DFT results

Calculations on Sc2ZrIr9 (P4/mmm, no. 123) with r²SCAN yield a width of the hyperbolic frequency range of 0.00 eV and a mean imaginary part of the interband dielectric function from 800 to 2500 nm of 52. With r²SCAN, we obtain for LaScRh2Ga2 (P-3m1) a width of the hyperbolic frequency range of 0.00 eV and a mean imaginary part of the interband dielectric function from 800 to 2500 nm of 33. Calculations on YPdAl3 (P21/m) with r²SCAN yield a width of the hyperbolic frequency range of 0.00 eV and a mean imaginary part of the interband dielectric function from 800 to 2500 nm of 32. Calculations on Sr6Ag5 (Immm, no. 71) with r²SCAN yield a width of the hyperbolic frequency range of 0.00 eV and a mean imaginary part of the interband dielectric function from 800 to 2500 nm of 22. Calculations on PbTh2N2 (I4/mmm) with r²SCAN yield a width of the hyperbolic frequency range of 1.03 eV and a mean imaginary part of the interband dielectric function from 800 to 2500 nm of 15. Calculations on CaNiIn4 (Pmma, no. 51) with r²SCAN yield a width of the hyperbolic frequency range of 0.00 eV and a mean imaginary part of the interband dielectric function from 800 to 2500 nm of 42. With r²SCAN, we obtain for BaPtGa4 (Pmma, no. 51) a width of the hyperbolic frequency range of 0.00 eV and a mean imaginary part of the interband dielectric function from 800 to 2500 nm of 31. Calculations on Dy2Ni2Al (Immm, no. 71) with r²SCAN yield a width of the hyperbolic frequency range of 0.00 eV and a mean imaginary part of the interband dielectric function from 800 to 2500 nm of 39. With r²SCAN, we obtain for NbV2Rh (P42/mmc, no. 131) a width of the hyperbolic frequency range of 0.00 eV and a mean imaginary part of the interband dielectric function from 800 to 2500 nm of 72. Calculations on Ca4CuAu (C2/c, no. 15) with r²SCAN yield a width of the hyperbolic frequency range of 0.00 eV and a mean imaginary part of the interband dielectric function from 800 to 2500 nm of 35. With r²SCAN, we obtain for HfNb3Mo2 (P4/mmm) a width of the hyperbolic frequency range of 0.00 eV and a mean imaginary part of the interband dielectric function from 800 to 2500 nm of 49. Calculations on Ca2MgPt3Al4 (P-4m2) with r²SCAN yield a width of the hyperbolic frequency range of 0.00 eV and a mean imaginary part of the interband dielectric function from 800 to 2500 nm of 42.